| Compound | Space group | Case | Method | Remark | Result |
|---|---|---|---|---|---|
| Pb2Ti3O8 | No. 166 | - | DFT-r2SCAN | - | density 6.04 g/cm³; energy above competing phases 69 meV/atom; cohesive energy 5.92 eV/atom |
| rutile magnesium fluoride | - | (110) slab | DFT-r2SCAN | - | ionization potential 9.29 eV |
| CaCu2O4 | No. 131 | - | DFT-r2SCAN | - | volume 12.7 Å³ per atom |
| NbRuB | Pmma | - | DFT-r2SCAN | - | bulk modulus 288 GPa |
| Li2Mg3HfW2O12 | No. 146 | - | r2SCAN+U | - | density 6.46 g/cm³; energy above competing phases 35 meV/atom |
| BaHg3ZnTe5 | No. 198 | - | DFT-r2SCAN | - | shear modulus 10 GPa; Young's modulus 25 GPa |
| ScTi2VO6 | No. 146 | - | DFT-r2SCAN | - | volume 10.7 Å³ per atom |
| Lu2MgNiO6 | P21/c | (112) surface, on: anion | r2SCAN+U | - | adsorption energy of H on an anion -2.69 eV |
| Zn6As3Br2Cl | No. 24 | - | DFT-r2SCAN | - | energy of formation -0.55 eV per atom |
| SbAsSeS2 | P21/c | - | DFT-r2SCAN | - | electronic permittivity by r2SCAN 8.06 |
| V6N5 | No. 65 | - | DFT-r2SCAN | - | energy of formation -1.17 eV per atom |
| KYTe2 | No. 166 | - | DFT-HSE06 | - | calculated least direct gap 3.03 eV; calculated band gap with spin-orbit coupling 1.71 eV; density 4.46 g/cm³; energy above competing phases -142 meV/atom |
| Ti2Os3Si | No. 71 | interstitial H atom | DFT-r2SCAN | - | binding energy of one added H atom -0.96 eV; volume that one added H atom takes up 3.0 Å³; change of the cell's net moment with one H atom added 0.00 μB |
| InAs3O9 | Pna21 | (001) surface | DFT-r2SCAN | - | surface energy 0.65 J/m² |
| ZrSiSb | No. 129 | - | vdW-DF-cx | - | net moment 0.00 μB per atom |
| NiIrP6 | Pn-3 | - | DFT-r2SCAN | - | density 5.80 g/cm³; energy above competing phases 37 meV/atom; cohesive energy 4.51 eV/atom; states at Fermi level 0.29 per eV per atom |
| Sr2Sc2O5 | Ima2 | - | DFT-r2SCAN | - | density 4.28 g/cm³; energy above competing phases 32 meV/atom; cohesive energy 6.34 eV/atom |
| InGaTeO6 | No. 150 | (20-21) slab | DFT-r2SCAN | may be polar | surface energy 1.54 J/m² |
| Ba4Ag2As2SeS | P-3m1 | - | G0W0 with spin-orbit coupling | - | calculated band gap 1.16 eV |
| Mg4NiO5 | No. 43 | - | DFT-r2SCAN | - | bulk modulus 160 GPa |
| PbMg23N16 | No. 1 | - | r2SCANh | - | net moment 0.00 μB per atom |
| CaCdSe2 | No. 166 | - | r2SCAN+rVV10 | - | density 5.32 g/cm³; energy above competing phases 56 meV/atom; cohesive energy 3.71 eV/atom |
| KNaTeOF6 | No. 14 | - | DFT-r2SCAN | - | energy of formation -2.34 eV per atom |
| Fe5Pd3 | C2/m | (100) surface | DFT-r2SCAN | - | work function 4.50 eV |